r2SCAN+rVV10 predicts that LaMn2 (Fd-3m) (remark: not the ground state) has a magnetic moment per atom of 2.06 μB per atom. GGA-PBEsol predicts that Nb4MoSi3 (I4/mcm, tetragonal) has a formation energy from the elements of -0.69 eV atom⁻¹. r2SCAN+D3(BJ) gives C32H26P2O4 (P-1, triclinic) (remark: doubtful) an orientationally averaged effective hole mass (harmonic average) of 7.312 m_0. r²SCAN gives titanite-type CaGe2O5 (C2/c, monoclinic) (-1.2% (100) biaxial strain) a d_max from O to its first coordination shell of 1.959 angstrom and a relative change in the (100) interplanar spacing of 0.556 %. QSGW predicts that PbGe3Te4 (R3m, rhombohedral) (at a pressure of 3 GPa) has a calculated electronic band gap of 0.75 eV. M05-2X gives CuBSSe (Cc) a calculated electronic band gap of 4.83 eV. MACE-MPA-0 (machine-learned potential) gives YNiZn4 (F-43m, cubic) a lowest zone-center optical phonon frequency (negative if imaginary) of -85.73 cm^-1. r²SCAN predicts that Ag3In2 (P-3m1, trigonal) has a bulk elastic modulus of 75 GPa.